We ran PBEsol on Cd3InAlO6 (cadmium indium aluminum oxide) (space group R3m) (under an applied pressure of 10 GPa) and found that its lattice parameter along the a axis is 3.342 Å, its unit-cell parameter c is 44.67 Å, its density is 6.629 g cm⁻³ and its mean NN distance is 2.074 Å.
When Hf3CoNiSi3 (hafnium cobalt nickel silicide) (space group Amm2) is calculated with PBE, the lattice parameter along the a axis is 12.84 Å, the lattice constant b is 3.829 Å, the unit-cell parameter c is 9.928 Å, the density is 10.03 g cm⁻³, the mean NN distance is 2.454 Å and the minimum first-shell coordination distance d_min of Hf is 2.674 Å.
When rutile GeO2 (space group P42/mnm) (under an applied pressure of 5 GPa) is calculated with PBEsol, the lattice parameter along the a axis is 4.387 Å, the unit-cell parameter c is 2.877 Å, the density is 6.275 g cm⁻³ and the mean NN distance is 1.878 Å. Measurements on GeO2 (rutile structure, P42/mnm) at ambient pressure find a density of 6.279 g/cm³ (298 K). Measurements on GeO2 (rutile, P42/mnm) at ambient pressure find a = 4.395, c = 2.859 Å.
When LaTi2BiO6 (lanthanum titanium bismuth oxide) (space group R32) ((0001) in-plane biaxial strain of -0.8%) is calculated with r2SCAN, the lattice parameter along the a axis is 5.644 Å, the unit-cell parameter c is 13.23 Å, the density is 7.364 g cm⁻³, the mean NN distance is 2.087 Å, the minimum first-shell coordination distance d_min of La is 2.435 Å and the maximum first-shell La–neighbour separation r_max is 2.769 Å.
When YSc2Al2N5 (yttrium scandium aluminum nitride) (space group Immm) is calculated with PBEsol, the lattice parameter along the a axis is 3.104 Å, the lattice constant b is 4.514 Å, the unit-cell parameter c is 15.56 Å, the density is 4.611 g cm⁻³ and the mean NN distance is 2.133 Å.
We ran PBE on Si2CGe (space group P3m1) (+3% biaxial strain in the (0001) plane) and found that its lattice parameter along the a axis is 3.576 Å, its unit-cell parameter c is 17.62 Å, its density is 3.595 g cm⁻³, its mean NN distance is 2.081 Å, its minimum first-shell coordination distance d_min of Ge is 2.296 Å and its maximum first-shell Ge–neighbour separation r_max is 2.409 Å.
When C6Si5Sn (space group Cm) ((001) in-plane biaxial strain of -1.2%) is calculated with r2SCAN, the lattice parameter along the a axis is 11.62 Å, the lattice constant b is 3.111 Å, the unit-cell parameter c is 7.569 Å, the density is 4.171 g cm⁻³, the mean NN distance is 1.889 Å and the minimum first-shell coordination distance d_min of Sn is 2.058 Å.
We ran r2SCAN on Cl2Cs2F4Si (space group I4/mmm) ((110) in-plane biaxial strain of -1%) and found that its lattice parameter along the a axis is 6.936 Å, its unit-cell parameter c is 8.302 Å, its density is 3.666 g cm⁻³, its mean NN distance is 2.170 Å, its minimum first-shell coordination distance d_min of Si is 1.683 Å and its maximum first-shell Si–neighbour separation r_max is 1.687 Å.
When the V-Mn-Ga compound V2Mn3Ga6 (space group Pmmn) is calculated with PBE, the lattice parameter along the a axis is 5.215 Å, the lattice constant b is 8.417 Å and the unit-cell parameter c is 7.388 Å.
When Pd4GeSi3 (space group Pm) (+2% uniaxial strain along [100]) is calculated with PBE, the lattice parameter along the a axis is 5.801 Å, the lattice constant b is 3.424 Å, the unit-cell parameter c is 6.240 Å, the density is 7.805 g cm⁻³, the mean NN distance is 2.480 Å and the minimum first-shell coordination distance d_min of Ge is 2.547 Å.
We ran PBE on BN2Sc (space group C2/m) ((001) in-plane biaxial strain of -1.2%) and found that its lattice parameter along the a axis is 11.07 Å, its lattice constant b is 2.670 Å, its unit-cell parameter c is 5.578 Å, its density is 3.741 g cm⁻³, its mean NN distance is 1.642 Å and its minimum first-shell coordination distance d_min of N is 1.418 Å.
We ran LDA on filled skutterudite CeFe4P12 (space group Im-3) and found that its lattice parameter along the a axis is 7.676 Å, its density is 5.398 g cm⁻³ and its mean NN distance is 2.240 Å. Experiment gives it a = 7.792 Å (filled skutterudite, X-ray diffraction).
We ran PBE on Ca2O6PSb (space group Fm-3m) (under an applied pressure of 12 GPa) and found that its lattice parameter along the a axis is 7.691 Å, its density is 4.802 g cm⁻³, its mean NN distance is 1.951 Å, its minimum first-shell coordination distance d_min of Sb is 2.144 Å, its maximum first-shell Sb–neighbour separation r_max is 2.144 Å and its (V − V_0)/V_0 is -6.476 %.
We ran PBEsol on HfNbN2 (hafnium niobium nitride) (space group P-6m2) (under an applied pressure of 15 GPa) and found that its lattice parameter along the a axis is 2.976 Å, its unit-cell parameter c is 5.416 Å, its density is 11.97 g cm⁻³, its mean NN distance is 2.177 Å, its minimum first-shell coordination distance d_min of Hf is 2.209 Å and its maximum first-shell Hf–neighbour separation r_max is 2.209 Å.
We ran r2SCAN on Ti2ZrMoC4 (titanium zirconium molybdenum carbide) (space group C2/m) ((001) in-plane biaxial strain of +1.5%) and found that its lattice parameter along the a axis is 10.53 Å, its lattice constant b is 3.183 Å, its unit-cell parameter c is 5.393 Å, its density is 6.180 g cm⁻³, its mean NN distance is 2.182 Å and its minimum first-shell coordination distance d_min of C is 2.147 Å.
When NbWS4 (space group Cm) (-1.2% biaxial strain in the (100) plane) is calculated with PBE+D3(BJ), the lattice parameter along the a axis is 11.95 Å, the lattice constant b is 3.191 Å, the unit-cell parameter c is 5.544 Å, the density is 6.441 g cm⁻³, the mean NN distance is 2.411 Å and the minimum first-shell coordination distance d_min of S is 2.401 Å.